First-principles data

compound, symmetry, case, method, remark, result
CH3CH(CH3)NC(C)NCH(CH3)CH3* dissociation into CH3CH(CH3)NCC* and CH3CH(CH3)N* on the Co/Si-terminated CoSi2(110) surface, -, -, optB88-vdW//rev-vdW-DF2, not checked against measurements, reaction energy (each species adsorbed separately) -0.04 eV
"aqueous conversion of [Ce(H2NSO3)(H2O)8]²⁺ (tricapped trigonal prismatic, doublet, ligand bound by 1 sulfuryl O) to [Ce(H2NSO3)(H2O)7]²⁺ (tricapped trigonal prismatic, doublet, ligand bound by 1 amide N and 1 sulfuryl O)", -, "balanced by liquid water; ligand, in any protonation state: sulfamate", ωB97M-V/SMD//B3LYP-D4 with no outer waters, not checked against measurements, standard Gibbs energy change at 25 °C 6.3 kJ/mol
"aqueous oxidation of the Si-H bond of Si(OH)-H on an edge of a ten-atom cage cut from silicon and capped with H, as on a (100) face (a cluster model of silicon) by ClO⁻", -, "microsolvated by 3 additional H2O, c(etchant) = 1 mol/L, oxidation in multiple steps", LC-ωPBE-D3(BJ)/SMD//B3LYP-D4, this method missed its lab check, "Gibbs energy of the reactant complex relative to the separated reactants (25 °C) 19.0 kJ/mol; Gibbs energy of the first transition state relative to the separated reactants (Si-O forms, 25 °C) 35.6 kJ/mol; Gibbs energy of the intermediate relative to the separated reactants (adduct, 25 °C) 33.0 kJ/mol; Gibbs energy of the second transition state relative to the separated reactants (H-O forms, Si-H breaks and O-Cl breaks, 25 °C) 91.9 kJ/mol; Gibbs energy of the product complex relative to the separated reactants (25 °C) -402.0 kJ/mol"
HF-induced Al–F bond rupture in AlF2(H2O)3-F in aqueous media, -, "pathway with the entering group first bound to the metal, at 1 M etchant with 3 more explicit waters", PBE0-D3(BJ)/SMD//B3LYP-D4, this method missed its lab check, Gibbs energy of the product complex relative to the separated reactants (25 °C) -9.3 kJ/mol
BAs (F-43m) with Cd on 1.56% of the B sites (5.7×10²⁰ cm⁻³), -, "periodic array of neutral dopants, at the undoped r2SCAN lattice, no spin-orbit coupling", r²SCAN, not checked against measurements; its carriers are neither clearly free nor bound, shift of the conduction band edge on doping (aligned at the host's cores) 0.032 eV; spectral weight kept by the conduction band edge 97 %; share of the conduction band edge on Cd 0.9 %
4H-SiC, P63mc, "S on C's site next to interstitial H, on the quasi-cubic site of C, net spin 0 μB at charge +3 and 1 μB at charge +2", HSE06, a lower electronic state was found; it has rearranged away from the named sites; one charge is never the lowest (negative U); the pair isn't bound at some charges; from an extrapolated curve; such values missed their lab check, "relaxation energy (charge +2, from the geometry of charge +3) 1.00 eV"
a single In adatom on Ir(100), -, -, r²SCAN+rVV10, -, distance to the nearest Ir atom (at its lowest site) 2.74 Å; height above the clean surface's outermost atom (at its lowest site) 1.96 Å; Bader charge (at its lowest site) 0.61 e; magnitude of its Hirshfeld spin moment (at its lowest site) 0.00 μB
Nb, #229, interstitial Pd diffusion, optB86b-vdW on r²SCAN geometries, the same calculation in r2SCAN missed its lab check, energy of the highest saddle above the substitutional guest 3.73 eV
clean Si(100)-p(2×2) with buckled dimers, -, "Ru atom (in O4Ru; bonded to 4 O) of reacted RuO4 (inserted into a surface Si-Si bond), coverage = 0.85/nm2", r²SCAN+rVV10, other products may be lower, shortest bond length Ru-O 2.00 Å; longest bond length Ru-O 2.04 Å; height above the adsorbate-free surface's top heavy atom 1.2 Å
cleavage of the Si-N bond in Si(NH2)3-NHSiH3 (Si3N4 cluster model) by aqueous HF in the presence of H3PO4, -, "with 3 extra water molecules treated explicitly, 1 mol L⁻¹ preassembled etchant, via an associative pathway", PBE0-D3(BJ)/SMD//B3LYP-D4, this method missed its lab check, "Gibbs energy of the fifth transition state relative to the separated reactants (Si-N breaks, 25 °C) -80.4 kJ/mol"
amorphous InGaZnO4 generated with a cooling rate of 3 K/ps, -, "O atom (bonded to 2 In and 2 Ga; 3.97 Å from the defect) at an O vacancy holding one H (charge -1; as H on metal; the missing O was bonded to 2 In and 2 Zn; nearest metals In at 1.7 Å, Zn at 1.9 Å, In at 2.1 Å, Zn at 2.4 Å and Ga at 3.4 Å)", LAK on r²SCAN geometries, "such values missed their lab check; a learned potential made the glass; it may ionize in a larger cell; metals trap two of the electrons, and in HSE06 such forms are almost never as stable as charge +1", quadrupole coupling C_Q of ¹⁷O -2.42 MHz
the reaction PH2* → PH* + H* on Pt(111), -, -, harmonic transition-state theory on RPBE//rev-vdW-DF2, -, "log10 of the forward rate constant in s⁻¹ (200 °C) 10.5; log10 of the forward rate constant in s⁻¹ (300 °C) 10.9; log10 of the forward rate constant in s⁻¹ (400 °C) 11.2; log10 of the backward rate constant in s⁻¹ (300 °C, per site at unit coverages) 5.4"
wurtzite AlN, P63mc, "Sr on Al's site, net spin 3 μB at charge +2 and 2 μB at charge +1, in a metastable form at charge +1", HSE06, the spin is unsure, mass-weighted displacement ΔQ between the charge states (+2/+1) 1.91 amu^½ Å; largest displacement of an atom between the charge states (+2/+1) 0.16 Å
wurtzite ZnS with Mg on 8.33% of the cation sites, -, "stress-free, one quasi-random Zn44Mg4S48 cell, uniform polarization reversal through the layered hexagonal structure", r²SCAN+rVV10, -, spontaneous polarization (half the charge switched along c) 63.4 μC/cm²; mean travel of the anions relative to the cations 1.569 Å; effective charge of an anion over its travel -1.98 e
FeAl intermetallic, #221, "tensile axis ∥ [111], all other σ_ij = 0", r²SCAN, "a lower, probably false magnetic state was set aside; run without spin, though a magnetic state lies lower at the highest stress", distance between the Fe-Al neighbours that the load stretches most (at 0% tensile strain) 2.459 Å; distance between the Fe-Al neighbours that the load stretches most (at 1% tensile strain) 2.484 Å; distance between the Fe-Al neighbours that the load stretches most (at 2.5% tensile strain) 2.521 Å; distance between the Fe-Al neighbours that the load stretches most (at 5% tensile strain) 2.582 Å; distance between the Fe-Al neighbours that the load stretches most (at 7.5% tensile strain) 2.644 Å; distance between the Fe-Al neighbours that the load stretches most (at 10% tensile strain) 2.705 Å
HfS2 (P-3m1) with 2.08% of the S sites occupied by Cl (6.2×10²⁰ cm⁻³), -, "non-SOC calculation, bulk layered phase, ordered array of charge-neutral dopants, undoped lattice constants from r2SCAN+rVV10", TASK on r²SCAN+rVV10 geometries, the same calculation in HSE06 missed its lab check, optical effective mass of the electrons 0.738 m_e; unscreened plasma energy 1.08 eV
Zn4SeS3, P-43m, "interstitial Pd, an ordered alloy", HSE06, a lower state may be missing; less sure for a partly filled d or f shell; a charge may not be stable; the host's gap may be too narrow; this method missed its lab check, transition level above valence band (+2/+1) 0.13 eV; transition level below conduction band (+2/+1) 2.90 eV
amorphous Ga-Zn mixed oxide with a molar Ga-to-Zn ratio of 2:1, -, "O atom (bonded to 3 Ga; 2.47 Å from the defect) at an O vacancy holding one H (charge +1; as H on metal; the missing O was bonded to 3 Ga; nearest metals Ga at 1.6 Å, Ga at 2.2 Å, Ga at 2.7 Å, Zn at 3.2 Å and Ga at 3.5 Å)", r²SCAN, "not checked against measurements; a learned potential made the glass; without the cell's charged background, about 0.2 eV higher per unit of positive charge; with the core hole its sign may differ", initial-state O 1s binding-energy shift (relative to its element's mean in the defect-free film) 0.41 eV; initial-state O 1s binding-energy shift (relative to the same atom without the defect) -0.33 eV
HBr-modified α-Al2O3(1-102) (6.6 molecules/nm² adsorbed on the bare surface), -, in-plane supercell area: 1.22 nm2, r²SCAN+rVV10, "a rebuilt layer, which a real surface needn't reach", mean Bader charge (added H bonded to 1 O) 0.62 e; mean H-O bond length (added H bonded to 1 O) 0.988 Å
CH3OH* → CH3* + OH* on Rh(100), -, -, rev-vdW-DF2, not checked against measurements, reaction energy (each species adsorbed separately) -0.56 eV
atomic H on the Si/Ti-terminated C54-TiSi2(131) surface, -, "a < b < c, areal density 1.4 H nm⁻², lowest-energy site", BEEF-vdW on rescaled rev-vdW-DF2 geometries, the same calculation in rev-vdW-DF2 missed its lab check on pure metals, "adsorption energy (H taken from gaseous ½ H2, negative if exothermic) -0.13 eV"
Al, #225, "Ru_Al-H_i pair, 108-site supercell, pair separation 1.68 Å, 4 common host neighbors, H coordinated by 5 Al", RPBE on rescaled r²SCAN geometries, not checked against measurements, binding energy (positive if they attract) -0.041 eV
Ti2CN, I41/amd, "Ni migration by the vacancy mechanism, an ordered alloy, on Ti's site, paired with a vacancy of Ti", HSE06 on r²SCAN geometries, not checked against measurements; a hybrid on so coarse a k-mesh is unreliable in a metal; activation energies built on it missed their lab check, migration barrier (along [010]) 3.75 eV
amorphous phase of In-Ga-Zn-O with 2:1:2 cation stoichiometry, -, "Zn atom (bonded to 4 O at 1.94 to 2.03 Å), melt-quench model no. 5, without defects", r²SCAN, such values missed their lab check; a learned potential made the glass, quadrupole coupling C_Q of ⁶⁷Zn 26.3 MHz; field-gradient asymmetry η 0.20